Computed values

r²SCAN+U gives AlNpF6 [#225] an Al-site Vzz of 0.00 ×10²¹ V/m², a F-site Vzz of 8.22 ×10²¹ V/m² and an asymmetry parameter η of the F EFG tensor of 0.02.
HSE predicts that NaGaH3BP2O10 [#15] has a calculated minimum direct band gap of 7.32 eV and a calculated band-gap energy (incl. SOC) of 7.31 eV.
r²SCAN+U predicts that CrSnMoO6 [#102] has a G of 112 GPa, an E-modulus of 289 GPa, a Poisson's ratio ν of 0.29, a density of 6.03 g cm⁻³, a modulus of hydrostatic compression of 226 GPa and an elastic anisotropy (universal index) of 1.3.
r²SCAN predicts that the 57Fe nuclear gamma resonance (NGR) spectrum of Tl2Fe2O7 [#166] has a site-averaged ⁵⁷Fe isomer shift δIS referenced to bcc iron of 0.08 mm/s.